Crystal, Symmetry, Case, Theory, Remark, Result
H1 Te2 V1, R3m, -, PBEsol+DMFT, -, long-time d-shell moment in the paramagnet (maximum over sites) 0.000 μB; largest instantaneous d-electron local moment 1.817 μB
(100) Al3 Ga7 surface, C2/m, 22.2 Å film, MACE-MPA-0 (machine-learned potential), -, E_surf 0.6 J m-2
(010) Pt1 Sn2 surface, P2₁/c, 6.6 Å film, HSE06, doubtful: it includes the strain energy of another functional's geometry, E_surf 0.8 J m-2
ZnAl4As4Se, R3m, "(11-20) surface, 4.0 Å film", HSE06, -, calculated E_g^dir 2.733 eV
Ag1 Br4 Cl1 Pb2, C2/m, -, MACE-MPA-0+D3(BJ) (machine-learned potential), without LO-TO splitting, highest optical phonon frequency at Γ 171 1/cm
PbZrO3, P21/c, -, r²SCAN, -, a-axis length 7.128 Å; lattice parameter b 5.564 Å; lattice parameter c 7.652 Å
Si9 Sn1, I-4, "neutral Sn-site vacancy, 40-atom cell, Sn-rich", LDA, doubtful: it includes the strain energy of another functional's geometry, defect formation enthalpy ΔH_f 3.9 eV
Cu1 Pd1, R-3m, "neutral C at an interstitial site, 32-atom cell", HISS, -, density of electronic states g(E) within roughly 0.4 eV on either side of the Fermi level 0.261 states/eV per atom
La2Pt4GeSi3, P-4m2, "neutral Si vacancy (5-fold site), 30-atom cell, from the pure elements", r²SCAN, -, defect formation enthalpy ΔH_f 2.5 eV
Al2 In1 P3, P3m1, "neutral P-site vacancy (site 4 of 6), 48-atom cell", r²SCAN, -, average outward relaxation of the first-neighbor shell around the defect -0.143 Å; maximum atomic displacement in the host lattice 0.386 Å
(110) Nb5 V1 surface, C2/m, 6.1 Å film, r²SCAN, -, density of electronic states g(E) within roughly 0.2 eV on either side of the Fermi level 1.238 states/eV per atom
NaO2Cl, C2/c, "(100) surface, 8.7 Å film", HSE06, -, E_surf 0.2 J m-2
(110) Sc1 Zn4 Zr5 surface, P4/mmm, 4.6 Å film, HSE06, -, density of electronic states g(E) within roughly 0.2 eV on either side of the Fermi level 0.712 states/eV per atom
Cd4 Se1 Te3, Pm, "neutral Cd antisite on the Te site (site 4 of 6), 32-atom cell, from the pure elements", PET-OMat-S (machine-learned potential), -, defect formation enthalpy ΔH_f 2.5 eV
Al3 Mg1 Rh4, P4/mmm, "neutral Rh antisite on the Al site (site 2 of 3), 32-atom cell, from the pure elements", r²SCAN, -, defect formation enthalpy ΔH_f 3.5 eV
lanthanum scandium oxide (LaScO₃), P-6m2, "neutral Sc antisite on the La site, 45-atom cell, from the pure elements", SevenNet-l3i5 (machine-learned potential), -, defect formation enthalpy ΔH_f -0.3 eV
infinite-layer barium cuprate, -, "neutral Cu-site vacancy, 32-atom cell, from the pure elements", GAM, doubtful: it includes the strain energy of another functional's geometry, defect formation enthalpy ΔH_f 1.1 eV
S3 Se1 Zr2, C2/m, "Te incorporated on the Se sublattice, 1 in 6", PET-OMat-S (machine-learned potential), doubtful: it includes the strain energy of another functional's geometry, substitution energy 0.7 eV
In1 S3 Si1, P-31m, -, HLE17, -, conduction-band effective mass 0.30 m₀
B4 Ba2 Pd5, C2/m, "Cl incorporated on the B sublattice (9-fold site), 1 in 12", r²SCAN, -, a-axis length 10.42 Å; lattice parameter b 5.610 Å; lattice parameter c 7.810 Å; mean distance between the dopant and its 2 nearest neighbours 2.375 Å; atomic volume change ΔΩ/Ω_0 2.535 %
B7 C1 Nb4, P-6m2, -, HISS, -, density of electronic states g(E) within roughly 0.4 eV on either side of the Fermi level 0.146 states/eV per atom
Li1 Mn2 Rh3, P4/mmm, -, PBEsol, -, density of electronic states g(E) within roughly 0.4 eV on either side of the Fermi level 0.859 states/eV per atom; spin polarization around the Fermi energy 61.01 %; maximum spin magnetic moment on a single atom 3.049 μB
NiNb2S6, C2/m, "sheet, 2 layers", r2SCAN+rVV10, -, calculated bandgap 0.0 eV
(001) Al2 Ni1 Sc1 surface, Cmcm, 6.6 Å film, GAM, -, density of electronic states g(E) within roughly 0.2 eV on either side of the Fermi level 0.834 states/eV per atom